Simulation summary

the reaction Ru(C2H5)Cp(CO)2* + H* → RuCp(CO)2* + C2H6* on Ru(0001) precovered with 7.5 H per nm², 1.59 nm² cell by r2SCAN+rVV10//rev-vdW-DF2 (remark: the same calculation in rev-vdW-DF2 missed its lab check on clean surfaces' barriers; the path may rise further; only an estimate, as no saddle converged) => ΔE‡ from the separately adsorbed reactants 1.22 eV
CH₃C(CH₂)CH₂* + O* → CH₃C(CH)CH₂* + OH* step on the (110) surface of Mo by rev-vdW-DF2 (remark: this method missed its lab check) => ΔE‡ from the separately adsorbed reactants 1.37 eV